{"formula": "(103) LuScTi₄Ni₈Pd₁₀ surface", "sg": "#123", "case": "NM calculation", "xc": "DFT-r2SCAN", "γ_surf [J/m²]": 2.1}
{"formula": "(0001) CsYAc₂Sb₂Te₂ surface", "sg": "#166", "xc": "r2SCAN+rVV10", "γ_surf [J/m²]": 0.4}
{"formula": "(100) KSbO3-type La₃Ir₃O₁₁ surface", "xc": "DFT-r2SCAN", "γ_surf [J/m²]": 1.4}
{"formula": "(010) AlCrTa₂O₈ surface", "sg": "#35", "xc": "DFT-r2SCAN", "γ_surf [J/m²]": 1.1}